Simulation summary

At the optB88-vdW//rev-vdW-DF2 level, Rh(C2H4)2(acac)* on Rh(111) with 10.2 pre-adsorbed O* per nm² (1.57 nm² cell, acac: acetylacetonate) (remark: the same calculation in rev-vdW-DF2 missed its lab check on clean surfaces; includes a transfer of charge that depends on the cell, and is probably overstated; it may split as it lands; it binds differently on the clean surface) shows a change in adsorption energy from the clean surface (positive if weaker) of 0.65 eV.
According to RPBE//rev-vdW-DF2, SiHCl3 on Co/Si-terminated CoSi(100) with preadsorbed Cp (1.9 nm⁻²) (supercell area of 1.56 nm²) (remark: the same calculation in rev-vdW-DF2 missed its lab check on clean surfaces; a pose with a barely broken bond is lower; an adsorbed state may be short-lived; it may split as it lands; the clean surface's cell may differ in width; it binds differently on the clean surface) has a change in adsorption energy from the clean surface (positive if weaker) of 0.24 eV.